Simulation summary

At the sX-LDA level, Mg2Al3InTe8 (Pm) (remark: doubtful: it includes the strain energy of another functional's geometry) shows a mixing energy relative to MgAl2Te4 and MgIn2Te4 in the Ama2 structure of 4.388 meV/atom. According to WC, monoclinic magnesium aluminum indium telluride Mg2AlIn3Te8 (C2, monoclinic) (remark: doubtful: it includes the strain energy of another functional's geometry) has a mixing energy relative to MgAl2Te4 and MgIn2Te4 in the Ama2 structure of 0.002 meV/atom.